DFT results

PET-OMAD-S (machine-learned potential) run on tetragonal SrSnTe2 (space group P4/mmm) (remark: doubtful: the cell and its end members may not have kept one structure) finished: E_mix (ref. SnTe and SrTe, both Fm-3m) = 23.64 meV/atom